Calculated properties

Calculations on an antimony substitutional on selenium (site 5 of 8) in Pt5 Se8 Te2 (P3m1) (1-in-24 replacement) with rev-vdW-DF2 yield a density of states within about 0.4 eV of the Fermi energy of 0.316 states/eV per atom. Calculations on an arsenic substitutional on tin in Ca1 Mg1 Sn1 (P4/nmm) (1-in-8 replacement) with PBEsol yield a density of states within about 0.4 eV of the Fermi energy of 0.362 states/eV per atom. With LDA, we obtain for a niobium substitutional on tantalum (site 1 of 3) in C8 Si5 Ta3 (P3m1) (16.7% Nb doping) a density of states within about 0.4 eV of the Fermi energy of 0.326 states/eV per atom. Calculations on Sc2Pd8Te (P4/mmm) with HISS yield a density of states within about 0.4 eV of the Fermi energy of 0.213 states/eV per atom. Calculations on a cobalt substitutional on chromium in B4 Cr1 Ta1 (P6/mmm) (1-in-4 replacement) with MS-B86bl yield a density of states within about 0.4 eV of the Fermi energy of 0.297 states/eV per atom, a spin polarisation near the Fermi level of 9.43 %, a net μ_spin per cell of 7.475 Bohr magnetons and a highest spin moment of any atom of 2.184 Bohr magnetons. Calculations on a neutral gallium vacancy defect in Cu1 Ga1 Pt2 (I4/mmm) (32-atom supercell) with r2SCAN+SOC yield a density of states within about 0.4 eV of the Fermi energy of 0.312 states/eV per atom. Calculations on Pd12CuSb3 (P4/mmm) with BEEF-vdW yield a density of states within about 0.4 eV of the Fermi energy of 0.529 states/eV per atom. Calculations on a neutral oxygen vacancy defect (5-fold site) in Ba2 Na1 O9 Ta3 (P-3m1) (30-atom supercell) with HSEsol yield a density of states within about 0.4 eV of the Fermi energy of 0.218 states/eV per atom. Calculations on S8 Se2 Ta1 W4 (Cm) with optB88-vdW yield a density of states within about 0.4 eV of the Fermi energy of 0.241 states/eV per atom. With r2SCAN+rVV10, we obtain for an indium substitutional on aluminum in Al1 Pt1 Rh2 (I-4m2) (1-in-8 replacement) a density of states within about 0.4 eV of the Fermi energy of 0.961 states/eV per atom. With r2SCAN, we obtain for Rh2AgCu3 (P4/mmm) a density of states within about 0.4 eV of the Fermi energy of 0.809 states/eV per atom, a spin polarisation near the Fermi level of -37.38 % and a highest spin moment of any atom of 0.785 Bohr magnetons. With r2SCAN, we obtain for an oxygen substitutional on fluorine in F6 Mo1 Sr1 (Fm-3m) (1-in-24 replacement) (remark: doubtful: the cells may differ in a second way, such as a distortion that only some of them made, so their differences needn't come from the stated change) a density of states within about 0.4 eV of the Fermi energy of 0.184 states/eV per atom.